formula, space group, system, functional, energy relative to the unstrained structure [meV per atom], mean biaxial stress (tension positive) [GPa]
Zn3TeS2, I212121, +3% biaxial strain in the (001) plane, PBEsol, 11.77, 3.076